DFT results

Q: What does B3LYP-D4/C-PCM give for the fourth transition state in the aqueous cleavage of the Si-N bond of Si(NH2)F2-NH2 (a cluster model of silicon nitride) by H3PO4 (3 further explicit waters, etchant at 1 mol/L, associative path; at this point: Si-O forms)?
A: The Si–N(leaving group) distance is 1.891 angstrom, the magnitude of the imaginary vibrational frequency is 92 cm-1, the Si-O distance (forming bond) is 2.866 angstrom and the angle θ between the incipient bond and the bond to the leaving group (LG) is 91 °.

Q: What does B3LYP-D4/C-PCM give for the third transition state of NH3-aided water attack on the silicon nitride model cluster SiF3-NHSiH3 in aqueous solution (Si–N cleavage pathway) (3 further explicit waters, etchant at 1 mol/L, associative path; at this point: H transfer)?
A: The Si–N(leaving group) distance is 1.822 angstrom and the magnitude of the imaginary vibrational frequency is 442 cm-1.

Task: estimate the B3LYP-D4/C-PCM result for the third transition state in the aqueous cleavage of the Si-N bond of Si(OSiH3)(NH2)2-NHSiH3 (a cluster model of silicon oxynitride) by acid hydrolysis with H3O⁺ (3 further explicit waters, etchant at 1 mol/L, associative path; at this point: 2 H transfers).
Answer: Si–N(leaving group) distance 1.729 angstrom and magnitude of the imaginary vibrational frequency 644 cm-1

Task: estimate the B3LYP-D4/C-PCM result for the second transition state for cleavage of the Si-N bond in the silicon nitride cluster model Si(OH)3-NH2 by aqueous OH⁻ (4 further explicit waters, etchant at 1 mol/L, associative path; at this point: H transfer).
Answer: Si–N(leaving group) distance 1.866 angstrom and magnitude of the imaginary vibrational frequency 1022 cm-1